Simulation summary

Q: What does r2SCAN meta-GGA give for Ge2Hf2Ta [No. 127]?
A: The magnetic moment is 0.00 Bohr magnetons per atom.

Task: estimate the r2SCAN meta-GGA result for La3O6Tl [No. 206].
Answer: magnetic moment 0.00 Bohr magnetons per atom

Q: What does r2SCAN meta-GGA give for Mo6Se8Sr [No. 148]?
A: The magnetic moment is 0.00 Bohr magnetons per atom.

Q: What does r2SCAN meta-GGA give for AgGaO2 [No. 33]?
A: The magnetic moment is 0.00 Bohr magnetons per atom.

Task: estimate the r2SCAN meta-GGA result for BaThN2 [R-3m].
Answer: magnetic moment 0.00 Bohr magnetons per atom

Q: What does HSE06 hybrid DFT give for Zn2Cr3O8 [P63mc] (remark: the magnetic order is undecided)?
A: The magnetic moment is 0.46 Bohr magnetons per atom.

Task: estimate the r2SCAN meta-GGA result for BNa3O3 [No. 14].
Answer: magnetic moment 0.00 Bohr magnetons per atom

Q: What does r2SCAN meta-GGA give for Mg2RuO4 [P4122] (remark: the magnetic order is undecided)?
A: The magnetic moment is 0.29 Bohr magnetons per atom.

Q: What does r2SCAN meta-GGA give for Bi2MnZr6 [No. 189]?
A: The magnetic moment is 0.00 Bohr magnetons per atom.

Task: estimate the r2SCAN meta-GGA result for Au4Ti [No. 87].
Answer: magnetic moment 0.00 Bohr magnetons per atom

Q: What does r²SCAN+rVV10 give for rock-salt SeSn [No. 225]?
A: The magnetic moment is 0.00 Bohr magnetons per atom.

Q: What does r2SCAN meta-GGA give for OsPr [No. 62] (remark: 4f moments left out)?
A: The magnetic moment is 0.00 Bohr magnetons per atom.

Q: What does r2SCAN meta-GGA give for CaCl2F2Sr [No. 129]?
A: The magnetic moment is 0.00 Bohr magnetons per atom.

Q: What does r2SCAN meta-GGA give for B2C3Ni2Th3 [No. 139]?
A: The magnetic moment is 0.00 Bohr magnetons per atom.

Q: What does r²SCAN+rVV10 give for Ag2F7Sn [No. 15]?
A: The magnetic moment is 0.00 Bohr magnetons per atom.

Task: estimate the r²SCAN+rVV10 result for Al2S3 [No. 9].
Answer: magnetic moment 0.00 Bohr magnetons per atom

Task: estimate the r2SCAN meta-GGA result for MnCo2Ga3 [P-3m1].
Answer: magnetic moment 0.83 Bohr magnetons per atom

Q: What does r2SCAN meta-GGA give for ThFeAl [C2/m] (remark: the magnetic order is undecided)?
A: The magnetic moment is 0.00 Bohr magnetons per atom.

Task: estimate the r²SCAN+rVV10 result for BaCuFTe [No. 11].
Answer: magnetic moment 0.00 Bohr magnetons per atom

Q: What does r²SCAN+rVV10 give for Hf3N4 [No. 62]?
A: The magnetic moment is 0.00 Bohr magnetons per atom.

Q: What does r2SCAN meta-GGA give for GeO6Si2 [No. 15]?
A: The magnetic moment is 0.00 Bohr magnetons per atom.

Task: estimate the r²SCAN+rVV10 result for urea (CH4ON2) [P-421m].
Answer: magnetic moment 0.00 Bohr magnetons per atom

Task: estimate the r2SCAN meta-GGA result for MgAl2GeN4 [I-4].
Answer: magnetic moment 0.00 Bohr magnetons per atom

Task: estimate the r²SCANh result for O4PbZr [No. 18].
Answer: magnetic moment 0.00 Bohr magnetons per atom

Task: estimate the r2SCAN meta-GGA result for Mo2Si [No. 140].
Answer: magnetic moment 0.00 Bohr magnetons per atom

Task: estimate the r2SCAN meta-GGA result for GaO4Sb [No. 65].
Answer: magnetic moment 0.00 Bohr magnetons per atom

Q: What does r2SCAN meta-GGA give for NiPdSi [No. 189]?
A: The magnetic moment is 0.00 Bohr magnetons per atom.

Task: estimate the r²SCAN+rVV10 result for CdHf [No. 129].
Answer: magnetic moment 0.00 Bohr magnetons per atom

Task: estimate the r2SCAN meta-GGA result for Cu5Mn [No. 12].
Answer: magnetic moment 0.69 Bohr magnetons per atom

Q: What does r2SCAN meta-GGA give for BaP3 [No. 14]?
A: The magnetic moment is 0.00 Bohr magnetons per atom.

Q: What does r2SCAN meta-GGA give for CN3Ti4 [No. 12]?
A: The magnetic moment is 0.00 Bohr magnetons per atom.

Task: estimate the r2SCAN meta-GGA result for LiMgVO4 [Cmcm].
Answer: magnetic moment 0.00 Bohr magnetons per atom